TiCoF6 (R-3)
functional: r²SCAN+U shifted to the HSE06 gap
refractive index at long wavelengths: 1.61
electronic permittivity: 2.60
refractive index at 589 nm: 1.64
birefringence at long wavelengths: 0.005
birefringence at 589 nm: 0.005
Abbe number: 27

Hf3Li14Rb2O14 (Immm)
functional: r²SCAN shifted to the HSE06 gap
refractive index at long wavelengths: 1.76
electronic permittivity: 3.10
refractive index at 589 nm: 1.78
birefringence at long wavelengths: 0.002
birefringence at 589 nm: 0.002
Abbe number: 49

Ga2Y4O9 (Pbcn)
functional: r²SCAN shifted to the HSE06 gap
refractive index at long wavelengths: 1.87
electronic permittivity: 3.49
refractive index at 589 nm: 1.90
birefringence at long wavelengths: 0.037
birefringence at 589 nm: 0.039
Abbe number: 45

BiSr2KF8 (I4/mmm)
functional: r²SCAN shifted to the HSE06 gap+SOC
refractive index at long wavelengths: 1.57
electronic permittivity: 2.48
refractive index at 589 nm: 1.59
birefringence at long wavelengths: 0.008
birefringence at 589 nm: 0.008
Abbe number: 46

Ga3FeLa4O12 (P-1)
functional: r²SCAN+U shifted to the HSE06 gap
refractive index at long wavelengths: 2.10
electronic permittivity: 4.40
refractive index at 589 nm: 2.14
birefringence at long wavelengths: 0.031
birefringence at 589 nm: 0.033
Abbe number: 34

LaSrLiF6 (P3)
functional: r²SCAN shifted to the HSE06 gap
refractive index at long wavelengths: 1.52
electronic permittivity: 2.30
refractive index at 589 nm: 1.52
birefringence at long wavelengths: 0.002
birefringence at 589 nm: 0.002
Abbe number: 110

BaTm2S4 (Pnma)
functional: r²SCAN+rVV10 shifted to the HSE06 gap
refractive index at long wavelengths: 2.34
electronic permittivity: 5.48
refractive index at 589 nm: 2.45
birefringence at long wavelengths: 0.044
birefringence at 589 nm: 0.057
onset of direct absorption at 1 per μm: 3.46 eV

RbGeP (Cm)
functional: r²SCAN+rVV10 shifted to the HSE06 gap
refractive index at long wavelengths: 2.22
electronic permittivity: 4.93
refractive index at 589 nm: 2.42
birefringence at long wavelengths: 0.200
birefringence at 589 nm: 0.353
onset of direct absorption at 1 per μm: 2.71 eV